Computed values

Within PBE, a (010)-oriented orthorhombic ZrTa$_4$C$_5$ surface in No. 71 (6.8 Å film) is found to have an electron work function of 3.40 eV. Experimentally, Ta0.8Zr0.2C (alloy) has a work function of 4.01 eV (polycrystal, 1800 K, effective work function for A = 120 A/cm2/K2, vacuum hot-pressed, thermionic emission).

Within PBEsol, a neutral Ta vacancy in TaMoS4 in P-6m2 (24-atom cell) is found to have a density of states N(E) averaged over approximately E$_F$ ± 0.4 eV of 0.270 states/eV per atom.

Within PBE, a (001)-oriented rutile TiO$_2$ surface (5.9 Å film) is found to have an average nearest-neighbor distance ⟨d$_{NN}$⟩ of 1.795 angstrom, a vertical distance between the film's topmost and bottommost nuclei of 4.729 angstrom and a minimum interatomic distance of 1.775 angstrom.

Within PBE, a (100)-oriented orthorhombic MgZnO$_2$ surface in No. 59 (6.1 Å film) (remark: doubtful: the cells may differ in a second way, such as a distortion that only some of them made, so their differences needn't come from the stated change) is found to have an IP of 4.44 eV.

monoclinic CoNiGeSi in No. 4 was studied in PET-OMat-S (machine-learned potential), where its cell volume per atom equals 11.9 Å^3/atom.

Within HSE06@PBE, a (100)-oriented tetragonal Lu$_2$Si$_3$N$_4$O$_3$ surface in No. 113 (11.4 Å film) is found to have an electron affinity of 2.89 eV.

Within r2SCAN, the neutral point defect Va$_{\mathrm{N}}$ in rhombohedral Al$_2$NP in No. 160 (28-atom cell) (remark: doubtful: the moment doesn't fit the electron count, so bands are partly filled on this k-mesh) is found to have a net spin magnetisation per cell of 1.444 μB and a maximum spin magnetic moment on a single atom of 0.076 μB.

Within PET-OMat-S+D3(BJ) (machine-learned potential), a free-standing 2D crystal of monoclinic HfSn$_2$S$_6$ in No. 12 (2 layers) is found to have an energy of cleavage of 0.35 J/m^2.

Within PBE, a (11$\bar{2}$0)-oriented hexagonal AlB$_2$ surface in No. 191 (9.0 Å film) is found to have a computed bandgap energy of 0.00 eV.

Within vdW-DF-cx, Cl substituting for S in NiS in P-3m1 (1 in 18) is found to have a density of states N(E) averaged over approximately E$_F$ ± 0.4 eV of 0.787 states/eV per atom.

Within PBE, a (0001)-oriented hexagonal Mo$_3$InTe$_3$ surface in No. 176 (4.6 Å film) is found to have a specific surface energy of 0.75 J/m^2.

Within PBE, In substituting for Pb in PbTiO3 in Cmm2 (under +1% of biaxial strain in the (110) plane, 16.7% In) is found to have a lattice parameter along the a axis of 5.405 angstrom, a unit-cell parameter b of 5.481 angstrom, a unit-cell edge length c of 4.802 angstrom, a ⟨d$_{NN}$⟩ (dopant site, 4-fold coordination) of 2.302 angstrom and a per-atom volume change ΔV/V$_0$ of -0.185 %.

A free-standing 2D crystal of monoclinic Ge$_2$SSe in No. 11 (3 layers) was studied in MS2, where its electron affinity equals 3.60 eV.

tetragonal ScTaO$_4$ in No. 88 was studied in MACE-MPA-0 (machine-learned potential), where its heat of formation equals -3.29 eV atom⁻¹.

Within PBEsol, a (100)-oriented orthorhombic SiO$_2$ surface in No. 33 (10.3 Å film) is found to have a computed bandgap energy of 2.25 eV. In the lab, bulk SiO2 (phase not stated) shows a band gap of 9.0 eV (indirect).

monoclinic Cu$_2$HgSiSe$_4$ in No. 5 was studied in PET-OMAD-S (machine-learned potential), where its cell volume per atom equals 22.1 Å^3/atom.